Simulation summary

compound, symmetry, case, method, result
Ca2La4Ni3N6, I4mm, -, "PBEsol+DMFT at 600 K with a fixed double counting, paramagnetic", PM-state E_gap (DMFT) 0.0 eV; DMFT mass renormalization 1.88; γ_DMFT per f.u. 49.6 mJ/(mol K²); largest unscreened (instantaneous) local moment along one axis within DMFT 1.11 μB; largest long-lived local moment along one axis in paramagnetic DMFT 0.43 μB
Nb2VTeSe8, P21/m, "double counting: fixed, bands: pbesol, kelvin: 600", "PBEsol+DMFT at 600 K with a fixed double counting, paramagnetic", PM-state E_gap (DMFT) 0.0 eV; DMFT mass renormalization 2.07; γ_DMFT per f.u. 26.9 mJ/(mol K²); largest long-lived local moment along one axis in paramagnetic DMFT 1.07 μB; largest unscreened (instantaneous) local moment along one axis within DMFT 2.00 μB